We ran mBEEF on La3O6ScY2 in C2/m (remark: doubtful: it includes the strain energy of another functional's geometry) and found that its ΔH_mix relative to LaYO2 (R-3m) and LaScO2 (R-3m) is 2.865 meV per atom.